DFT results

formula; symmetry; system; method; remark; result
TiSi; Pnma, #62; randomly distributed O interstitials, concentration of 3.1 per 100 host sites, no thermal vibrations, isotropic average; PBEsol + Kubo-Greenwood; "not checked against measurements; may be somewhat high, as the method gives the perfect crystal a resistivity too; the host has few or slow carriers, so it may be off severalfold"; "electrical resistivity in the T → 0 limit 127 micro-ohm cm; specific residual resistivity of the defects ρ0/c 41 μΩ cm per % of sites"
TaN; P-6m2; randomly placed Ta vacancies, 2.9 per 100 lattice sites, or 6% of the Ta sites, atoms at rest, averaged over directions; PBEsol + Kubo-Greenwood; "not checked against measurements; unreliable and perhaps mostly an artifact, as the method gives even the perfect crystal a sizable resistivity; the host has few or slow carriers, so it may be off severalfold"; "electrical resistivity in the T → 0 limit 585 micro-ohm cm; specific residual resistivity of the defects ρ0/c 200 μΩ cm per % of sites"
Al3Ti; I4/mmm, #139; titanium atoms randomly occupying aluminum lattice sites, D0₂₂ structure, 12.0 defects per 100 lattice sites, i.e. 16% of the Al sublattice, static lattice, directionally averaged; PBEsol + Kubo-Greenwood; not checked against measurements; "electrical resistivity in the T → 0 limit 175 micro-ohm cm; specific residual resistivity of the defects ρ0/c 15 μΩ cm per % of sites"
TiSi2; Fddd, #70; silicon atoms randomly occupying titanium lattice sites, 36% of Ti sites, equivalent to 11.9 per 100 total lattice sites, no thermal vibrations, isotropic average; PBEsol + Kubo-Greenwood; "not checked against measurements; the lattice partly rebuilt itself on relaxing; a cell changed shape, which a film might not allow; not fully relaxed"; "electrical resistivity in the T → 0 limit 122 micro-ohm cm; specific residual resistivity of the defects ρ0/c 10 μΩ cm per % of sites"
amorphous W36Si24N40; -; melt-quenched, atoms at rest; PBEsol + Kubo-Greenwood; "the same calculation in r2SCAN missed its lab check on glasses; the true value may be far higher, owing to localization; such Si-rich glasses come out far too low; a learned potential made the glass"; residual (temperature-independent) part of the resistivity 409 micro-ohm cm
Al3Ta; I4/mmm, #139; tantalum atoms randomly occupying aluminum lattice sites, D0₂₂ structure, 6.2 defects per 100 lattice sites, i.e. 8% of the Al sublattice, static lattice, directionally averaged; LDA + Kubo-Greenwood on PBEsol geometries; "not checked against measurements; the true value may be far higher, owing to localization; the host has few or slow carriers, so it may be off severalfold; spin-orbit coupling, which is left out, would probably raise it"; "electrical resistivity in the T → 0 limit 281 micro-ohm cm; specific residual resistivity of the defects ρ0/c 45 μΩ cm per % of sites"
Pt2Al3 in the amorphous state; -; prepared by melt quenching, static atoms; r2SCAN + Kubo-Greenwood on PBEsol geometries; "this method missed its lab check on glasses; a learned potential made the glass"; residual (temperature-independent) part of the resistivity 158 micro-ohm cm
amorphous Al4Ca; -; melt-quenched, atoms at rest; r2SCAN + Kubo-Greenwood on PBEsol geometries; "this method missed its lab check on glasses; a learned potential made the glass"; residual (temperature-independent) part of the resistivity 102 micro-ohm cm
WSi2; I4/mmm, #139; randomly distributed W vacancies, 10% of W sites, equivalent to 3.2 per 100 total lattice sites, no thermal vibrations, isotropic average; LDA + Kubo-Greenwood on PBEsol geometries; "not checked against measurements; over 15% unsure, as the sampled cells differ; the extrapolation to zero broadening is over 20% unsure; the cells have too few levels near the Fermi level for a sure extrapolation; the true value may be far higher, owing to localization; the host has few or slow carriers, so it may be off severalfold"; "electrical resistivity in the T → 0 limit 358 micro-ohm cm; specific residual resistivity of the defects ρ0/c 110 μΩ cm per % of sites"
NiSi; Pnma, #62; randomly distributed N interstitials, concentration of 12.0 per 100 host sites, no thermal vibrations, isotropic average; LDA + Kubo-Greenwood on PBEsol geometries; "not checked against measurements; a cell changed shape, which a film might not allow"; "electrical resistivity in the T → 0 limit 188 micro-ohm cm; specific residual resistivity of the defects ρ0/c 16 μΩ cm per % of sites"
RuAl; Pm-3m; randomly placed interstitial O atoms, 2.8 per 100 lattice sites, atoms at rest, averaged over directions; LDA + Kubo-Greenwood on PBEsol geometries; not checked against measurements; "electrical resistivity in the T → 0 limit 13.9 micro-ohm cm; specific residual resistivity of the defects ρ0/c 4.9 μΩ cm per % of sites"
NbSi2; P6222, #180; randomly distributed O interstitials, concentration of 3.2 per 100 host sites, no thermal vibrations, isotropic average; PBEsol + Kubo-Greenwood; not checked against measurements; "electrical resistivity in the T → 0 limit 113 micro-ohm cm; specific residual resistivity of the defects ρ0/c 36 μΩ cm per % of sites"
HfAl; Cmcm, #63; randomly distributed Al vacancies, 12% of Al sites, equivalent to 6.2 per 100 total lattice sites, no thermal vibrations, isotropic average; PBEsol + Kubo-Greenwood; not checked against measurements; "electrical resistivity in the T → 0 limit 99.9 micro-ohm cm; specific residual resistivity of the defects ρ0/c 16 μΩ cm per % of sites"
ScAl; Pm-3m, #221; scandium atoms randomly occupying aluminum lattice sites, 12% of Al sites, equivalent to 6.1 per 100 total lattice sites, no thermal vibrations, isotropic average; LDA + Kubo-Greenwood on PBEsol geometries; "not checked against measurements; run without spin, though such a defect may be magnetic"; "electrical resistivity in the T → 0 limit 143 micro-ohm cm; specific residual resistivity of the defects ρ0/c 23 μΩ cm per % of sites"
Ru; P63/mmc, #194; randomly distributed H interstitials, concentration of 6.2 per 100 host sites, no thermal vibrations, isotropic average; PBEsol + Kubo-Greenwood; not checked against measurements; "electrical resistivity in the T → 0 limit 1.9 micro-ohm cm; specific residual resistivity of the defects ρ0/c 0.30 μΩ cm per % of sites"
Ni2Si; Pnma; randomly placed Ni vacancies, 6.2 per 100 lattice sites, or 9% of the Ni sites, atoms at rest, averaged over directions; r2SCAN + Kubo-Greenwood on PBEsol geometries; not checked against measurements; "electrical resistivity in the T → 0 limit 58.5 micro-ohm cm; specific residual resistivity of the defects ρ0/c 9.4 μΩ cm per % of sites"
Mo2N; I41/amd, #141; hydrogen atoms randomly occupying nitrogen lattice sites, 19% of N sites, equivalent to 6.2 per 100 total lattice sites, no thermal vibrations, isotropic average; r2SCAN + Kubo-Greenwood on PBEsol geometries; "not checked against measurements; the perfect host distorts too; even the perfect host changes shape in PBEsol, so it may not keep this structure"; "electrical resistivity in the T → 0 limit 57.5 micro-ohm cm; specific residual resistivity of the defects ρ0/c 9.2 μΩ cm per % of sites"
Cu; Fm-3m, #225; aluminum atoms randomly occupying copper lattice sites, concentration of 2.9 per 100 host sites, no thermal vibrations, isotropic average; r2SCAN + Kubo-Greenwood on PBEsol geometries; not checked against measurements; "electrical resistivity in the T → 0 limit 2.8 micro-ohm cm; specific residual resistivity of the defects ρ0/c 0.97 μΩ cm per % of sites"
Mo; Im-3m, #229; randomly distributed H interstitials, concentration of 3.0 per 100 host sites, no thermal vibrations, isotropic average; PBEsol + Kubo-Greenwood; not checked against measurements; "electrical resistivity in the T → 0 limit 2.6 micro-ohm cm; specific residual resistivity of the defects ρ0/c 0.87 μΩ cm per % of sites"
amorphous Ru80Al20; -; melt-quenched, atoms at rest; r2SCAN + Kubo-Greenwood on PBEsol geometries; "this method missed its lab check on glasses; one sample is partly crystalline; a learned potential made the glass"; residual (temperature-independent) part of the resistivity 124 micro-ohm cm
CoSi2; Fm-3m, #225; boron atoms randomly occupying silicon lattice sites, 9% of Si sites, equivalent to 5.8 per 100 total lattice sites, no thermal vibrations, isotropic average; r2SCAN + Kubo-Greenwood on PBEsol geometries; "not checked against measurements; many defects may have changed form on relaxing"; "electrical resistivity in the T → 0 limit 141 micro-ohm cm; specific residual resistivity of the defects ρ0/c 24 μΩ cm per % of sites"
CoSi; P213, #198; randomly distributed N interstitials, concentration of 6.2 per 100 host sites, no thermal vibrations, isotropic average; r2SCAN + Kubo-Greenwood on PBEsol geometries; "not checked against measurements; unreliable and perhaps mostly an artifact, as the method gives even the perfect crystal a sizable resistivity; the host has few or slow carriers, so it may be off severalfold; run without spin, though such a defect may be magnetic"; "electrical resistivity in the T → 0 limit 422 micro-ohm cm; specific residual resistivity of the defects ρ0/c 68 μΩ cm per % of sites"
Pd2Si; P-62m; antisite disorder, long-range order parameter 0.90, where 1 is ordered and 0 random, atoms at rest, averaged over directions; r2SCAN + Kubo-Greenwood on PBEsol geometries; "not checked against measurements; part may come from the host's own distortion; a cell changed shape, which a film might not allow"; electrical resistivity in the T → 0 limit 92.7 micro-ohm cm
RhAl; Pm-3m, #221; ruthenium atoms randomly occupying rhodium lattice sites, 24% of Rh sites, equivalent to 11.8 per 100 total lattice sites, no thermal vibrations, isotropic average; r2SCAN + Kubo-Greenwood on PBEsol geometries; "not checked against measurements; over 15% unsure, as the sampled cells differ; the extrapolation to zero broadening is over 20% unsure"; "electrical resistivity in the T → 0 limit 8.8 micro-ohm cm; specific residual resistivity of the defects ρ0/c 0.75 μΩ cm per % of sites"